Task: estimate the LDA result for a (100) thin film of V₅Mo₂ (roughly 9 Å in thickness, a {332} face of the cubic parent, outermost vanadium substituted with tantalum).
Answer: average DOS within approximately ±0.2 eV of the Fermi level 0.937 states/eV per atom